First-principles data

According to evGW0@r2SCAN, the Pb_Hg defect in cinnabar-type HgSe (space group P3221, No. 154) (1 out of 12) has a calculated widest band gap in the vicinity of the Fermi level of 1.235 eV and a calculated ε(lowest unoccupied) − ε(highest occupied) of 1.235 eV. Measurements on undoped HgSe (F-43m) find a band gap of 0.0 eV (zero-gap material).
At the hybrid DFT (HSE06) level, the Se_Hg defect in wurtzite-stannite Cu2HgS4Si (1 out of 4) shows a calculated widest band gap in the vicinity of the Fermi level of 1.090 eV and a calculated ε(lowest unoccupied) − ε(highest occupied) of 0.339 eV.
At the hybrid DFT (HSE06) level, the In_Ga (q = 0) defect (site 1 of 3) in As6Ga3In4P (space group P1, No. 1) (cell size N_atoms = 28) shows a calculated widest band gap in the vicinity of the Fermi level of 0.838 eV and a calculated ε(lowest unoccupied) − ε(highest occupied) of 0.838 eV.
At the LDA+U level, the N_O defect (site 2 of 2) in AsCuO4 (space group C2/c, No. 15) (3.12% N doping) shows a calculated widest band gap in the vicinity of the Fermi level of 0.789 eV and a calculated ε(lowest unoccupied) − ε(highest occupied) of 0.789 eV.